Calculated properties

crystal; symmetry; theory; volume [Å³ per atom]
Sr3InO; P63/mmc; r2SCAN+rVV10; 28.7